Q: What does r2SCAN+rVV10 give for the reaction W-O + NH3 → W-NH2 + H-O of one molecule with one W-O bond in amorphous WO3 (at one 1.94 Å bond picked for a low transition state, with the attacked W bonded to 5 O, and the leaving O to 2 W at an angle of 105° to the bond, in the product) (remark: a learned potential made the glass; other bonds change too; its cells are open ones, with large voids)?
A: The attacked-W Bader charge is 2.98 e, the partial charge (Bader) on the leaving O is -1.13 e, the atoms-in-molecules (AIM) net charge of the molecule's nitrogen is -1.34 e and the transferred-H Bader charge is 0.66 e.